First-principles data

[r2SCAN] alpha-quartz silicon(IV) oxide (P3_221), B_Si–H_i, charge 0, C1 symmetry, local vibrational mode: the 2nd highest of 7: fraction of the mode's kinetic energy localized on the defect's B atom = 0.54, fractional contribution to the mode's kinetic energy from the larger contributor of 2 oxygen atoms 1.37 Å from the defect's boron = 0.24, fraction of the mode's kinetic energy on an O atom 1.37 Å from the defect's B (smaller fraction of 2 such atoms) = 0.10, inclination to the c axis of the motion of the boron atom in the defect = 55 deg
[r2SCAN] 4H-carborundum, F_i, 4H polytype, charge -1, C3v symmetry, local vibrational mode: the 2nd highest of 2 found about its light atoms, mostly of atoms other than the defect's F, 2-fold degenerate, in a phonon gap (remark: further local modes may be missing): fraction of the mode's kinetic energy on a C atom 2.26 Å from the defect's F atom (larger fraction of 2 such atoms) = 0.24, squared amplitude of the normalized mass-weighted eigenvector on a C atom 2.27 Å from the defect F = 0.21, fraction of the mode's kinetic energy on a C atom 2.26 Å from the defect's F atom (smaller fraction of 2 such atoms) = 0.19, squared amplitude of the normalized mass-weighted eigenvector on a Si atom 1.86 Å from the defect F = 0.02, fraction of the mode's kinetic energy on a Si atom 1.87 Å from the defect's F atom (larger fraction of 2 such atoms) = 0.02, fraction of the mode's kinetic energy on a Si atom 1.87 Å from the defect's F atom (smaller fraction of 2 such atoms) = 0.02
[r2SCAN] β-Si3N4 (P63/m), C on N's site next to a vacancy of N, charge +2, C1 but nearly Cs symmetry, local vibrational mode: the only one, mainly a stretch of Si-C (remark: the structure may be metastable in r2SCAN): fraction of the mode's kinetic energy localized on the defect's C atom = 0.71, squared amplitude of the normalized mass-weighted eigenvector on a Si atom 1.68 Å from the defect C = 0.19, inclination to the c axis of the motion of the carbon atom in the defect = 90 deg
[r2SCAN] elemental silicon, H_i, charge +1, D3d symmetry, local vibrational mode: the only one, an asymmetric Si-H-Si stretch: fraction of the mode's kinetic energy localized on the defect's H atom = 0.99, angle between ⟨111⟩ and the displacement of the defect H atom = 0 deg
[r2SCAN] monoclinic HfO2 (P21/c), Al on Hf's site next to interstitial H, charge -2, C1 symmetry, local vibrational mode: the highest of 3: fraction of the mode's kinetic energy localized on the defect's H atom = 0.97, fractional contribution to the kinetic energy of the mode from one oxygen atom located 2.12 Å from the defect hydrogen = 0.02
[r2SCAN] alpha-aluminum(III) oxide, C_Al–C_O, charge +3, C1 symmetry, local vibrational mode: the 2nd highest of 4, mainly a stretch of O-C (remark: the structure may be metastable in r2SCAN): E_kin(atom)/E_kin(mode) for the defect C closer to its nearest O = 0.71, fractional contribution to the kinetic energy of the mode from one oxygen atom located 1.38 Å from the defect carbon = 0.15, fractional contribution to the kinetic energy of the mode from one oxygen atom located 1.42 Å from the defect carbon = 0.02, vibration angle from the c-axis for the defect C atom that is closer to its nearest O neighbor = 82 deg